DFT results

La<sub>4</sub>GeSi<sub>3</sub> (space group Pmm2), +1.5% biaxial strain parallel to (001) / HISS / average volume per atom 26.6 Å3/atom
Cs<sub>2</sub>Zn<sub>3</sub>Cd<sub>5</sub>P<sub>2</sub>As<sub>4</sub> (space group Fmm2) / SevenNet-0 (machine-learned potential) / heat of formation -0.25 eV atom⁻¹
YPd (space group Pm-3m) / sX-LDA / theoretical E<sub>gap</sub> 0.00 eV
ZrBi2Sb (space group Cmc21) / AM05 / heat of formation -0.28 eV atom⁻¹
BaAuCdGe2 (space group I-4m2) / PBEsol / average DOS within approximately ±0.2 eV of the Fermi level 0.276 states/eV per atom
Sr<sub>4</sub>GeS<sub>5</sub> (space group I4/m) / PET-MAD-S 1.6 (machine-learned potential) (remark: without LO-TO splitting) / highest optical phonon frequency at Γ 246 cm⁻¹
WAl<sub>5</sub> (space group R32), -1% biaxial strain parallel to (10-10) / OFR2 / average volume per atom 14.8 Å3/atom
MgCu2Zn6 (space group C2/m), on the lattice of MgAu2Zn6 / HSE06 / theoretical E<sub>gap</sub> 0.00 eV
Ni<sub>5</sub>Ag<sub>4</sub> (space group I4/mmm) / LAK / average DOS within approximately ±0.2 eV of the Fermi level 0.855 states/eV per atom / electron spin polarization in an energy window around E<sub>F</sub> -66.44 % / maximum site-projected spin moment 0.730 Bohr magnetons
neon (space group Fm-3m) / r2SCAN+D3(BJ) / Voigt-Reuss-Hill Poisson ratio ν<sub>VRH</sub> 0.270
Pd<sub>4</sub>Si (space group P4/nmm), [100]–[001] shear strain: +3.6% / PBEsol / average DOS within approximately ±0.2 eV of the Fermi level 0.393 states/eV per atom / E<sub>strain</sub> 3.455 meV per atom / τ<sub>shear</sub> 2.049 GPa
Zr<sub>2</sub>CuAl (space group P4/mmm) / SOGGA / heat of formation -0.31 eV atom⁻¹
IrFeBi<sub>2</sub>O<sub>8</sub> (space group Cmmm) / PBEsol / magnetic moment 0.27 Bohr magnetons per atom
TiPt<sub>2</sub>Se<sub>3</sub>Te<sub>3</sub> (space group P3m1) / OFR2 (remark: doubtful: it includes the strain energy of another functional's geometry) / heat of formation -0.54 eV atom⁻¹
cadmium aluminate (space group Imma), ε<sub>biax</sub> = +4.5% in the (001) plane, all other strains zero / r2SCAN / harmonic average of the effective mass of holes over crystal directions 1.151 m_0 / E<sub>strain</sub> 48.90 meV per atom / direction-averaged in-plane stress σ<sub>ip</sub> (positive for tension) 14.78 GPa
PtTa2O6 (space group P42/mnm) / rSCAN (remark: doubtful: a missing or small moment may come from starting with too little spin, or none) / average DOS within approximately ±0.4 eV of the Fermi level 0.434 states/eV per atom
γ-selenium dioxide (space group Pmc2<sub>1</sub>) / rev-vdW-DF2 / m<sub>e</sub>* 0.88 m_0
Pd2Ni (space group I4/mmm), spins alternating (001) planes / PBEsol / average DOS within approximately ±0.4 eV of the Fermi level 1.568 states/eV per atom / maximum site-projected spin moment 0.838 Bohr magnetons / total energy relative to the FM-initialised calculation 26.71 meV per Ni atom
H2MgF4 (space group C2/m) / HSE06+D3(BJ) (remark: doubtful: it includes the strain energy of another functional's geometry) / heat of formation -2.44 eV atom⁻¹
Pb3MgS4 (space group P4/mmm) / r2SCAN / m<sub>e</sub>* 0.17 m_0
tetrarooseveltite (bismuth arsenate) / r2SCANh / theoretical E<sub>g</sub> (direct) 4.449 eV
C<sub>13</sub>H<sub>11</sub>Br<sub>2</sub>N<sub>2</sub>Sb (space group Cm), ε<sub>biax</sub> = +1.6% in the (001) plane, all other strains zero / GW (G0W0@r2SCAN) / theoretical E<sub>g</sub> (direct) 4.361 eV
MgIn<sub>2</sub>SnN<sub>4</sub> (space group Pmm2) / HSE06 / theoretical E<sub>g</sub> (direct) 1.398 eV
Ca<sub>2</sub>MgGeN (space group P4/mmm) / r2SCAN / average DOS within approximately ±0.2 eV of the Fermi level 0.409 states/eV per atom / G<sub>VRH</sub> 49.61 GPa / Young's modulus E in the Hill approximation 119.3 GPa / elastic stiffness c11 123.4 GPa / elastic stiffness c12 16.21 GPa / elastic stiffness c13 48.32 GPa